First-principles data

Task: estimate the optB88-vdW result for neutral platinum on the antimony site in C1b MnPtSb (24 atoms/cell).
Answer: near-Fermi-level density of states (DOS, window half-width ≈ 0.4 eV) 0.438 states/eV per atom, DOS spin polarization near EF 12.18 %, total magnetization of the cell 32.11 μ_B and largest on-site spin moment 3.840 μ_B

Task: estimate the DFT (PBEsol) result for TiAlO₃ in R3c, No. 161.
Answer: near-Fermi-level density of states (DOS, window half-width ≈ 0.4 eV) 0.495 states/eV per atom, DOS spin polarization near EF 91.61 %, largest on-site spin moment 0.679 μ_B and E_mix (ref. Al₂O₃ and Ti₂O₃, both R3̄c) 141.7 meV per atom

Q: What does SCAN give for the (001) face of cerussite (PbCO₃) in Pnma, No. 62 (thickness t = 17.1 Å)?
A: The calculated bandgap is 3.66 eV.
When bulk PbCO3 (Pnma) is measured, the band gap is 4.4 eV.

Task: estimate the RPBE result for the (100) surface of Nb2VN3 in Pmn21 (7.3 Å film) (remark: doubtful: it includes the strain energy of another functional's geometry).
Answer: surface energy γ 2.58 J/m²

Q: What does PBE0@PBE give for the (010) surface of CaCd2C3N6 in C2/m (16.0 Å film)?
A: The electron affinity χ is 1.99 eV.

Q: What does DFT-LDA give for a nanosheet of TiSn₂Se₆ in C2/m, No. 12 (1-layer)?
A: The work function Φ is 5.91 eV.

Task: estimate the DFT-LDA result for the (110) face of Sc₂BC₂ in I4/mmm, No. 139 (thickness t = 4.7 Å) (remark: doubtful: it includes the strain energy of another functional's geometry).
Answer: surface energy γ 1.53 J/m²

Q: What does RPBE give for the (110) face of GaAs (thickness t = 14.1 Å) (remark: doubtful: it includes the strain energy of another functional's geometry)?
A: The surface energy γ is 0.45 J/m².
Experiment gives the (110) surface of GaAs (F-43m) a surface energy of 0.73 J/m² (single crystal, (110) face, indentation bend fracture).

Task: estimate the DFT (PBE) result for the (010) surface of ZnSnPAs in Cc (4.1 Å film).
Answer: VBM depth below vacuum 5.23 eV

Task: estimate the DFT (PBEsol) result for IrPt in P4/mmm, No. 123 (remark: doubtful: it includes the strain energy of another functional's geometry).
Answer: enthalpy of mixing ΔH_mix with respect to pure Fm3̄m platinum and Fm3̄m iridium 119.9 meV per atom

Q: What does r2SCAN meta-GGA give for HfWC in P3m1, No. 156?
A: The near-Fermi-level density of states (DOS, window half-width ≈ 0.2 eV) is 0.246 states/eV per atom and the average vF is 2.342 10⁵ m/s.

Q: What does RPBE give for the (101̄0) face of wurtzite InAs (thickness t = 3.7 Å) (remark: doubtful: it includes the strain energy of another functional's geometry)?
A: The surface energy γ is 0.27 J/m².
As measured, InAs (F-43m) has a surface energy of 0.43 J/m² (single crystal, (110) face, indentation).

Q: What does HSE06@PBE give for Al₄As₃P in P4̄3m, No. 215?
A: The calculated maximum gap around the Fermi energy is 2.009 eV and the calculated energy separation between the highest filled and lowest empty states is 2.009 eV.

Q: What does PET-OMAD-S+D3(BJ) (machine-learned potential) give for W₂MoS₅Te in Cm, No. 8?
A: The atomic volume is 17.6 Å³/atom.

Q: What does DFT (PBEsol) give for the (110) surface of anatase TiO2 in I41/amd (6.7 Å film)?
A: The electron affinity χ is 4.29 eV.
As measured, TiO2 (anatase, I41/amd) has an electron affinity of 4.2 eV.

Q: What does PET-MAD-S 1.6 (machine-learned potential) give for SiSn in Cm, No. 8?
A: The atomic volume is 26.9 Å³/atom.

Task: estimate the HSEsol result for the (100) surface of Pb4SnS4Se in I4mm (8.5 Å film).
Answer: calculated bandgap 1.73 eV

Q: What does HSE06@PBE give for the (010) face of MgCd₃S₄ in P2₁/m, No. 11 (thickness t = 7.6 Å)?
A: The calculated minimum direct energy gap is 1.453 eV.

Q: What does BLYP give for Ca₂Mg₂CdCuS₆ in P31m, No. 157 (remark: doubtful)?
A: The near-Fermi-level density of states (DOS, window half-width ≈ 0.4 eV) is 0.354 states/eV per atom.

Q: What does DFT (PBEsol) give for WMo in Cmme, No. 67?
A: The cell length a is 3.138 Å, the b-axis length is 4.443 Å, the unit-cell parameter c is 8.890 Å, the volumetric mass density is 15.00 g/cm^3, the average nearest-neighbor distance is 2.713 Å and the closest atom–atom distance is 2.707 Å.

Task: estimate the DFT (PBEsol) result for YNbO₄ in P2₁, No. 4.
Answer: electron band mass 1.50 mₑ

Task: estimate the RPBE result for the (112̄0) face of NaFeO₂ in R3̄m, No. 166 (thickness t = 8.6 Å) (remark: doubtful: it includes the strain energy of another functional's geometry).
Answer: surface energy γ 0.59 J/m²

Task: estimate the DFT (PBEsol) result for YGaAl₂O₆ in R3, No. 146.
Answer: E_mix (ref. GaAlO₃ and YAlO₃, both R32) -18.02 meV per atom

Task: estimate the DFT-LDA result for a neutral tungsten monovacancy (next to 6 S) in W₂Mo₂S₅Se₃ in P3m1, No. 156 (36-atom cell, μi = μi(pure element)) (remark: doubtful: it includes the strain energy of another functional's geometry).
Answer: formation energy 5.96 eV